crystal; space group; system; method; result
tetragonal MoPd12Sn3; P4/mmm; Pb-on-Sn substitution (PbSn) (site 1 of 2), 1 in 6; MS0; "density of states within about 0.4 eV of the Fermi level 0.426 states/eV per atom; spin polarisation near the Fermi level 22.56 %; net spin moment of the cell 2.346 μB; largest spin moment on one atom 1.038 μB"
orthorhombic Ba2Al4Si3Ge; C222; -; HSE06; density of states within about 0.4 eV of the Fermi level 0.265 states/eV per atom
trigonal NiAuAgIn2; P3m1; -; vdW-DF2; density of states within about 0.4 eV of the Fermi level 0.480 states/eV per atom
orthorhombic RuAl6; Cmcm; Cr-on-Ru substitution (CrRu), 1 in 4; SOGGA11; density of states within about 0.4 eV of the Fermi level 0.274 states/eV per atom